DFT results

When MgZr in P$\bar{3}$m1 is calculated with r2SCAN, the shortest Zr–Zr bond length is 3.10 Å and the shortest Mg–Mg bond length is 3.20 Å.
We ran r2SCAN on Li$_2$TeS$_3$ in P2$_1$/c and found that its average partial charge on lithium by Bader partitioning is 0.91 e, its average partial charge on tellurium by Bader partitioning is 1.24 e and its average partial charge on sulfur by Bader partitioning is -1.02 e.
When AgCrSnCl6 in P312 is calculated with HSE06, the theoretical E$_g$ (direct) is 2.35 eV and the theoretical E$_g$^SOC is 2.04 eV.
When ScZn$_2$Al in P4/mmm is calculated with r2SCAN, the unscreened Drude plasma energy is 6.26 eV, the lowest bare plasma energy over all polarisations is 6.01 eV, the lowest volume plasmon energy E$_p$ is 14.17 eV, the LSPR quality factor −ε′/ε″ (λ = 633 nm) is 0.16, the solar absorptance α$_s$ (opaque) is 37 % and the visible transmittance T$_{vis}$ at a film thickness of 10 nm is 28 %.
We ran r2SCAN on Sc$_5$NiZn$_4$ in P4/mmm and found that its Re(ε) at 633 nm is 1.3 and its ε$_2$ at 633 nm is 13.
We ran r²SCAN+rVV10 on Ba$_4$GeSb$_4$ in P4$_2$/nmc and found that its modulus of the germanium nuclear quadrupole coupling e²Qq/h is 0.330 MHz, its highest ν$_{NQR}$(Ge) is 0.055 MHz, its zz component of the Sb electric-field-gradient tensor in its principal axis system is 41.1 ×10²¹ V/m², its EFG asymmetry parameter η at the Sb site is 0.23, its modulus of the antimony nuclear quadrupole coupling e²Qq/h is 540 MHz and its highest ν$_{NQR}$(Sb) is 160 MHz.
When HfRh$_8$Sb$_2$ in Immm is calculated with r2SCAN, the average partial charge on hafnium by Bader partitioning is 1.79 e, the average partial charge on rhodium by Bader partitioning is -0.38 e and the average partial charge on antimony by Bader partitioning is 0.61 e.
When La$_2$Ni$_3$RuSb$_4$ in P$\bar{4}$m2 is calculated with r2SCAN, the E$_f$ is -0.7 eV/atom.